First-principles data

| Formula | Case | Functional | Nearest-neighbor Cd–As distance (4 As atoms) [Å] |
|---|---|---|---|
| InAs | cadmium-on-indium substitution, net charge -1 e | DFT-PBEsol | 2.62 |